r2SCAN run on Mg(BH₄)₂ (I4̄m2) finished: cell volume per atom = 15 A^3/atom
PBEsol run on Ca2MgTl3 (P-3m1) finished: net magnetization = 0.0 μ_B/atom